First-principles data

At the r2SCAN+rVV10 level, a Ru atom (bonded to 7 C, and to 3 Ru of the surface) of intact adsorbed tricarbonyl(2,3-dimethylbutadiene)ruthenium on Ru(0001)-(2×2) with 0.25 ML of O in hcp sites (adsorption density 0.99 nm⁻²) (remark: at best metastable, as a reacted form is lower) shows a shortest Ru–C bond length of 1.95 angstrom, a longest Ru-C bond distance of 2.22 angstrom, a shortest bond length Ru-Ru (to the surface) of 2.72 Å, a longest bond length Ru-Ru (to the surface) of 2.74 Å and a Δz above the uppermost heavy atom of the adsorbate-free surface of 1.3 angstrom.
At the r2SCAN+rVV10 level, a Ru atom (in C5H5Ru; bonded to 5 C, and to 3 O of the surface) of the adsorbed product of the step O-H* + RuCp2 → O-Ru(C5H5)* + CpH on α-Al$_{2}$O$_{3}$ (0001) (hydroxylated, bridging OH: 15.3 nm⁻²) (adsorption density 0.73 nm⁻²) (remark: the product may have lower forms) shows a shortest Ru–C bond length of 2.09 angstrom, a longest Ru-C bond distance of 2.15 angstrom, a minimum adsorbate–substrate bond length d(Ru–O) of 2.07 angstrom, a maximum bond length r$_{max}$(Ru–O_surf) of 2.24 angstrom and a Δz above the uppermost heavy atom of the adsorbate-free surface of 1.6 angstrom.
According to r2SCAN+rVV10, a Ru atom (in a molecule with no bond to the surface; bonded to 7 C) of intact adsorbed tricarbonyl(1,3-cyclohexadiene)ruthenium on SiO$_{2}$ (amorphous, 4.1 surface OH per nm²) (adsorption density 0.69 nm⁻²) (remark: one small patch, and a learned potential made the glass; the surface is metastable, as it has a lower form) has a shortest Ru–C bond length of 1.86 angstrom, a longest Ru-C bond distance of 2.23 angstrom and a Δz above the uppermost heavy atom of the adsorbate-free surface of 0.0 angstrom.